Calculated properties

[r2SCAN ΔSCF on r2SCAN+rVV10 geometries] bare Cu(111), surface Cu atom (bonded to 9 Cu, and to Hf of the adsorbate; 0.1 Å below the adsorbate-free surface's top heavy atom; one of 2 alike) beside intact adsorbed HfF4, coverage 1.14 per nm² (remark: its lab check passed, but had no case like this): BE(Cu 2p3/2) relative to the Fermi edge with single-line experimental calibration = 932.79 eV, Cu 2p3/2 CLS relative to the substrate component = -0.01 eV, Cu 2p3/2 CLS in the initial-state approximation, relative to the substrate peak = -0.04 eV, screening component of the substrate-referenced copper 2p3/2 binding-energy shift = 0.03 eV